Calculated properties

a-SiO2 (4.1 OH/nm²), tricarbonyl(cycloheptatriene)molybdenum adsorbed on a full inhibitor layer of butylphosphonic acid (bound by BuPO3H2 + OH* → PC4H10O3* + H2O; 3.4 per nm²), lateral cell area: 1.45 nm² by optB88-vdW//r²SCAN+rVV10 (remark: not checked against measurements; one patch of a glass that a learned potential made; the slab has a lower form) → E_ads of the molecule (negative = bound) -0.98 eV